Calculated properties

Formula  Space group  Functional  Computed band gap E$_g$ [eV]
In2Se5  C2  HSE06  1.9
Ti$_2$CrC$_3$  P6$_3$/mmc  r2SCAN  0.0
MgGa$_2$GeO$_6$  R3  PBE0  5.6
RuTeS  Pbca  HSE06  1.4
Nb4FeGa  P4/mcc  r2SCAN  0.0
AgZnF4  Pc  r2SCAN  0.8
Zn$_{13}$Ga$_2$O$_{16}$  R$\bar{3}$m  r2SCAN  1.7
K$_3$NaRu$_2$O$_8$  C2/c  HSE06  2.6
Ni$_6$Al$_2$O$_9$  P$\bar{3}$1m  r²SCAN+U  3.8
K$_9$Hg$_5$TlTe$_5$  P4$_2$/m  r²SCAN+rVV10  1.5
Pb$_4$SF$_6$  R$\bar{3}$m  HSE06  2.9
BeHgGe$_2$As$_4$  I$\bar{4}$  G0W0 with spin-orbit coupling  0.8